Computed values

| Formula | Symmetry | Theory | Result |
|---|---|---|---|
| Y4AuPTe2 | P2/m | r²SCAN+rVV10 | band centre from the Fermi level (filled shells, Te 5s) -12.26 eV; electrons per atom (filled shells, Te 5p) 4.6; band centre from the Fermi level (filled shells, Te 5p) -3.85 eV |
| Pt9In2Sb | P4/mmm | r2SCAN meta-GGA | interband ε2 (0.5 eV) 18; interband ε2 (0.75 eV) 24; interband ε2 (1 eV) 29; interband ε2 (1.25 eV) 41; interband ε2 (1.5 eV) 41; interband ε2 (2 eV) 44 |